RbNa4I5 [C2/m], (010) surface, 6.9 Å film by r2SCAN => computed minimum direct energy gap 3.678 eV
Ba2GeO2Te2 [P21/m, no. 11] by HSE03 => computed minimum direct energy gap 1.339 eV
CdCl2-type Cl2Mg, 2D form, 2 layers by evGW0@PBEsol (remark: doubtful) => computed minimum direct energy gap 9.264 eV [expt.: bulk Cl2Mg (R-3m): band gap 9.2 eV]
Al2GaPSb2 [Imm2, no. 44], (100) face, 6.3 Å film by N12-SX => computed minimum direct energy gap 0.811 eV